At the DFT-PBEsol level, orthorhombic NaCaClBr2 in Cmcm shows an electron effective mass of 0.34 m_0. At the PET-MAD-S 1.6 (machine-learned potential) level, orthorhombic Ag2SnS2Se in Cmc2_1 shows a modulus of rigidity (Hill average) of 9.09 GPa, an aggregate Young's modulus Y (VRH) of 25.58 GPa, a Hill-averaged Poisson ratio of 0.408, a longitudinal sound velocity vl (polycrystalline) of 3.362 km/s, a transverse elastic wave velocity in the polycrystal of 1.327 km/s and a Debye temperature (elastic) of 151.9 K. According to DFT-r2SCAN, a neutral Ag vacancy (next to 10 Ag and 2 Sn) in Ag7Sn in Fm-3m (32-atom cell, Ag-rich) has a defect formation enthalpy ΔHf of 0.7 eV. According to DFT-r2SCAN, tetragonal Sc2MoGa5 in I4mm has a cell parameter a of 6.185 angstrom, a c-axis lattice parameter of 6.945 angstrom, a crystallographic density Dx of 6.682 g/cm3, a mean nearest-neighbor separation of 2.643 angstrom and a minimum interatomic distance of 2.585 angstrom. According to DFT-HSE06, monoclinic Al2B4SbAs5 in Cm has an electronic density of states near the Fermi level (within about 0.4 eV) of 0.127 states/eV per atom. According to vdW-DF-cx, the (100) surface of Rh2In2Sn in P4/mbm (3.5 Å film) has a vacuum work function of 4.3 eV. At the DFT-PBEsol level, the Co_{Cu} (q = 0) defect (site 3 of 3) in tetragonal CoCu7 in I4/mmm (32-atom cell) (remark: doubtful) shows an electronic density of states near the Fermi level (within about 0.4 eV) of 0.714 states/eV per atom, a spin polarization around the Fermi energy of -28.51 %, a M_tot per cell of 3.868 Bohr magnetons and a largest atomic spin magnetic moment of 1.550 Bohr magnetons. At the HSE03 level, a neutral Pd vacancy in Pt2PdAl in P4/mbm (32-atom cell) shows an electronic density of states near the Fermi level (within about 0.4 eV) of 0.451 states/eV per atom. According to MS1, a (11-20)-oriented surface of hexagonal LaAuSi in P-6m2 (8.6 Å film) has an electronic density of states near the Fermi level (within about 0.2 eV) of 0.554 states/eV per atom. According to PBEsol+D3, a neutral In vacancy in InAsO4 in Cmcm (36-atom cell) has a calculated largest energy gap near the Fermi level of 1.548 eV and a calculated energy gap between occupied and unoccupied states of 0.000 eV. At the DFT-HSE06 level, a (11-20)-oriented surface of trigonal SrSnTeO6 in P312 (8.0 Å film) shows a calculated band-gap energy of 3.4 eV. According to DFT-HSE06, the P_{Pt} (q = 0) defect (site 3 of 3) in tetragonal Pt8In2P in P4/mmm (33-atom cell, from the pure elements) (remark: doubtful: it includes the strain energy of another functional's geometry) has a defect formation enthalpy ΔHf of 1.6 eV. According to GAM, Si substituting for As (next to 1 Al and 3 In) in In2Al3As2Sb3 in Cm (1 in 6) has a calculated largest energy gap near the Fermi level of 0.395 eV and a calculated energy gap between occupied and unoccupied states of 0.000 eV. At the DFT-PBEsol level, a (001)-oriented surface of cubic uranium antimonide (USb) in Fm-3m (18.3 Å film) shows a vacuum work function of 4.1 eV. At the GW (G₀W₀@HSE06) level, trigonal Ca3Mg6Sb2PAs3 in P31m shows a calculated band-gap energy of 2.0 eV. According to DFT-r2SCAN, tetragonal ZrGe5N8 in I-4 (remark: doubtful: the cell and its end members may not have kept one structure) has an E_mix (ref. Zr3N4 and Ge3N4, both I-43d) of 89.60 meV/atom. At the TASK level, an ultrathin sheet of monoclinic ordered ZrS1.75Se0.25 in Cm (3 layers) shows an ionization energy of 6.7 eV. At the DFT-PBEsol level, a (110)-oriented surface of tetragonal Zr3Pd2In in P4/mmm (8.9 Å film) shows a vacuum work function of 3.9 eV. At the PBEsol+DMFT level, orthorhombic Pd3Bi in Pmma shows a largest local d moment surviving at long times in the paramagnet of 0.019 Bohr magnetons and a largest instantaneous d-shell magnetic moment of 0.652 Bohr magnetons. According to PBEsol+U, tetragonal NdSF in P4/nmm has a largest atomic spin magnetic moment of 2.853 Bohr magnetons. According to DD-RSH-CAM+SOC, palmierite-type barium orthovanadate has a calculated largest energy gap near the Fermi level of 7.389 eV and a calculated energy gap between occupied and unoccupied states of 7.389 eV. Experimentally, it has an optical gap of 4.0 eV (rhombohedral, fundamental absorption boundary, optical absorption). According to DFT-HSE06, orthorhombic Rh6SnPb in Cmmm has an atomic volume of 15 A^3/atom. According to HSE06+D3, an ultrathin sheet of monoclinic ordered Hf0.6Zr0.4S1.6Te0.4 in Cm (1 layer) has a conduction band minimum below the vacuum level of 4.9 eV. At the DFT-PBEsol level, orthorhombic TiNbMo5 in Fmm2 shows an atomic volume of 16 A^3/atom. According to DFT-PBEsol, tetragonal Ba3SrCa2 in P4/mmm has a heat of formation of 0.0 eV/atom. At the DFT-HSE06 level, the Sb_{Pb} defect (site 3 of 4) in monoclinic ordered PbSe0.25Te0.75 in Pm (1 in 16) shows a ΔE_sub of 1.4 eV. According to r2SCAN+D4, the V_{O} (q = 0) defect in tetragonal Cs5AgO2Te in P4/mmm (36-atom cell, from the pure elements) has a defect formation enthalpy ΔHf of 3.6 eV. At the DFT-r2SCAN level, the Zr_{Y} defect in tetragonal YCoGe in P4/nmm (1 in 8) shows an electronic density of states near the Fermi level (within about 0.4 eV) of 0.778 states/eV per atom. According to DFT-r2SCAN, a (100)-oriented surface of tetragonal GdOs2Si2 in I4/mmm (8.3 Å film) has a magnetic moment per atom of 1.4 μB per atom. At the DFT-r2SCAN level, a (100) thin film of Ru3CoAl4 (about 8 Å thick ({110} on the underlying cubic axes), with Ni for the outermost Al) shows an electronic density of states near the Fermi level (within about 0.2 eV) of 0.818 states/eV per atom, a spin polarization around the Fermi energy of -39.13 % and a largest atomic spin magnetic moment of 2.019 Bohr magnetons. At the r2SCAN+rVV10 level, tetragonal ordered Sn0.375Si0.625 in I-42m shows a calculated largest energy gap near the Fermi level of 0.662 eV and a calculated energy gap between occupied and unoccupied states of 0.662 eV. According to PET-OMat-S (machine-learned potential), CuRh5Al9 in R3 has a modulus of rigidity (Hill average) of 55.28 GPa, an aggregate Young's modulus Y (VRH) of 145.6 GPa, a highest Gamma-point phonon wavenumber of the calculated cell of 373.5 cm⁻¹, an E_mix (ref. Cu2Al3 and Rh2Al3, both P-3m1) of -36.71 meV/atom, a Hill-averaged Poisson ratio of 0.317 and a longitudinal sound velocity vl (polycrystalline) of 5.942 km/s.